Computed values

| formula | symmetry | system | theory | result |
|---|---|---|---|---|
| TbNiBi | #216 | - | DFT (r2SCAN) | bulk modulus 89 GPa |
| FeAl | #123 | (110) surface | BEEF-vdW, on RPBE's structures | BEEF-vdW oxygen adsorption energy E_ads -1.02 eV; BEEF-vdW nitrogen adsorption energy E_ads -0.02 eV; nitrogen adsorption energy minus oxygen adsorption energy with the BEEF-vdW functional 0.99 eV |
| delafossite AgInO2 | R-3m | (01-12) surface | r2SCAN+rVV10 | ionization potential (IP) 5.53 eV |
| Sc5Co4Ag | #123 | - | r2SCAN+rVV10 | V/N 16.2 Å^3/atom |